Simulation summary

According to DFT-r2SCAN, Ag substituting for Hg in HgZn3Se4 (Pmn21) (1 in 4) has an a-axis length of 8.098 Å, a b of 7.067 Å, a lattice parameter c of 6.727 Å, a mean dopant–neighbour distance over the 4 closest atoms of 2.618 Å and a relative change in mean atomic volume of -0.802 %. According to DFT-PBEsol, Zr$_{6}$RuSe$_{2}$ (P$\bar{6}$2m) has an elastic stiffness coefficient c$_{33}$ of 192.5 GPa, an elastic stiffness coefficient c$_{44}$ of 73.55 GPa, a largest normal-mode wavenumber at the simulation cell's Brillouin-zone center of 239.2 cm^-1, a Poisson's ratio from the Hill-averaged bulk and shear moduli of 0.302, a longitudinal sound velocity v$_{l}$ (polycrystalline) of 5.259 km/s and a polycrystalline transverse sound velocity of 2.802 km/s. At the DFT-PBEsol level, the (001) surface of Y$_{2}$GaTe (Cmcm) (8.2 Å thick film) shows a work function φ of 3.3 eV. At the DFT-r2SCAN level, the (11$\bar{2}$0) surface of BiSF (P6$_{3}$mc) (6.0 Å thick film) shows an ionization potential of 5.8 eV. At the DFT-HSE06 level, Rb$_{2}$CdZn$_{2}$S$_{4}$ (C2/m) shows an atomic volume of 25 Å^3/atom. According to optB86b-vdW, the (110) surface of Co7Ga3 (C2/m) (7.6 Å film) has a work function φ of 4.8 eV. At the DFT-r2SCAN level, Rb$_{2}$MnCu$_{2}$Te$_{4}$ (C2/m) shows an atomic volume of 31 Å^3/atom. According to DFT-HSE06, the (11-20) surface of CsIrS2 (P63/mmc) (3.8 Å film) (remark: doubtful: it includes the strain energy of another functional's geometry) has a surface formation energy of 0.5 J/m^2.